Simulation summary

[r²SCAN+rVV10] Ag2InGaSe4(110) surface (space group I-4) (remark: perhaps lowered by a distortion): surface formation energy = 0.70 J m-2
[r²SCAN0] Hf7TiSn8F48 (space group Fm-3m): formation enthalpy = -3.42 eV atom⁻¹
[the study of a defect (r²SCAN+rVV10, against HSE06's band edges)] CdIn4As4Se (space group R3m), interstitial Cu: ΔEf of the defect at midgap under optimal growth conditions for its formation = 0.65 eV, midgap interstitial formation energy E_form relative to the elemental phase = 0.65 eV
[r²SCAN+rVV10] PbY4Te3 (space group I4/mmm): V/N = 29.4 Å^3/atom
[r²SCAN+rVV10] In2SnTe (space group I-42d): density = 5.51 g/cm³, decomposition energy (negative if stable) = 21 meV atom⁻¹, energy of cohesion = 3.02 eV atom⁻¹
[r2SCAN] Ge15VTe8Se8 (space group P1): density = 5.66 g/cm³, decomposition energy (negative if stable) = 88 meV atom⁻¹, energy of cohesion = 3.28 eV atom⁻¹
[HSE06] SrSmAlO4 (space group I4mm) (remark: 4f levels left out): computed minimum vertical gap between the valence and conduction bands = 5.20 eV, computed band gap including spin-orbit coupling = 4.91 eV
[r2SCAN] MgSn2O3 (space group R-3): formation enthalpy = -1.77 eV atom⁻¹
[HSEsol] Cs7YbHg4Ge4Te16 (space group P1): total magnetic moment per atom = 0.00 μ_B/atom
[r²SCAN+U] MgTiMo(PO4)3 (space group R3c) (remark: the magnetic order is undecided): total magnetic moment per atom = 0.17 μ_B/atom
[r2SCAN] ZrCuGa2(110) surface (space group P4/mmm): work function = 3.96 eV
[r²SCANh] Cu4ZrTe4 (space group I-42m): V/N = 25.0 Å^3/atom